PBEsol gives S2 Se1 Te1 Zn4 (Cm) (m/n superlattice, m = 1, n = 1) a hole effective mass (harmonic mean over directions) of 0.299 m₀.
PET-OMAD-S (machine-learned potential) gives Hg1 S4 Si1 Zn1 (I-4) a c44 of 23.59 GPa, a highest phonon frequency at q = 0 for the cell used in the calculation of 504.1 cm-1, a VRH Poisson's ratio of 0.270, a polycrystalline longitudinal sound velocity of 3.873 km/s, a transverse sound velocity vt of the polycrystalline aggregate of 2.172 km/s and a Debye temperature from elastic wave velocities of 260.6 K.
HSEsol predicts that a nanosheet of indium sulphide (untwisted bilayer, S over a subsurface S site of the other layer) has an EA of 5.82 eV.
LDA predicts that a nanosheet of gallium(II) selenide (180°-twisted bilayer, Se-on-Se stacking) has an EA of 4.34 eV.
PBE gives C1 Hf1 N1 V1 (P4/mmm) (remark: doubtful) a DOS near EF (about ±0.4 eV) of 0.630 states/eV per atom.
PBE+D3(BJ) gives a sheet of SnS2 (two layers, parallel, S over S) an a of 3.660 Å, an average distance from each atom to its closest neighbor of 2.584 Å, a geometric thickness (center to center of the outermost atoms) of 9.560 Å and a vertical separation of the two layer centers of 6.585 Å.
r2SCAN+rVV10 gives a nanosheet of indium monoselenide (180°-twisted bilayer, Se-on-Se stacking) a theoretical Eg of 1.67 eV.
MACE-MPA-0 (machine-learned potential) gives Hf2 Hg1 O6 Zn1 (R-3) (m/n superlattice, m = 2, n = 2) a B0 of 175 GPa.
HSE06 predicts that a nanosheet of Ge1 Sb2 Se4 (remark: doubtful) has an EA of 5.50 eV.
PBE predicts that tantalum diarsenide (I4/mmm) has a DOS near EF (about ±0.4 eV) of 0.467 states/eV per atom.
PBEsol predicts that C1 Hf1 N1 Zr1 (P-6m2) (m/n superlattice, m = 2, n = 2) (remark: doubtful: it includes the strain energy of another functional's geometry) has an enthalpy of formation of -1.34 eV per atom.
PBE+rVV10L gives Mo1 Se2 Te2 W1 (P3m1) an atomic volume of 23.0 Å³ per atom.
LDA predicts that a nanosheet of tungsten telluride (parallel-stacked bilayer, Te on top of Te) has an EA of 3.87 eV.
HSE06@PBE gives a nanosheet of molybdenum diselenide (180°-twisted bilayer, Se-on-Se stacking) an EA of 3.54 eV.
PET-OMat-S (machine-learned potential) gives Cd4 S1 Se2 Te1 (P3m1) (m/n superlattice, m = 1, n = 1) a B0 of 43 GPa.
LDA gives Al1 Se4 V1 (P2/m) (remark: doubtful: it includes the strain energy of another functional's geometry) an enthalpy of formation of -0.62 eV per atom.